First-principles data

crystal, case, theory, remark, mean net charge of the outer water shell from IAO population analysis [e]
aqueous species V(OH)(H2O)5⁺, "octahedral, spin multiplicity 4", ωB97M-V/SMD//B3LYP-D4 with 12 explicit outer waters, -, 0.18
aqueous [Sc(OH)(H2O)5]²⁺, "octahedral, singlet", ωB97M-V/SMD//B3LYP-D4 with 12 explicit outer waters, -, 0.67
aqueous [Pt(OH)2(H2O)2] complex, "square-planar configuration, multiplicity 1", ωB97M-V/SMD//B3LYP-D4 with 12 explicit outer waters, -, 0.00
aqueous-phase [Fe(OH)3(H2O)]−, "tetrahedral, quintet", ωB97M-V/SMD//B3LYP-D4 with 12 explicit outer waters, -, -0.43
aqueous [OsO4] complex, "tetrahedrally coordinated, S = 0 state", ωB97M-V/SMD//B3LYP-D4 with 12 explicit outer waters, a relaxation didn't converge, 0.00
aqueous species Ca(OH)(H2O)6⁺, "capped trigonal prismatic, singlet", ωB97M-V/SMD//B3LYP-D4 with 12 explicit outer waters, -, 0.18
aqueous [Ti(OH)(H2O)5]²⁺, "octahedral, doublet", ωB97M-V/SMD//B3LYP-D4 with 12 explicit outer waters, -, 0.69
aqueous [ReO3(OH)(H2O)] complex, "triangular bipyramid, multiplicity 1", ωB97M-V/SMD//B3LYP-D4 with 12 explicit outer waters, a species may have a lower form, 0.18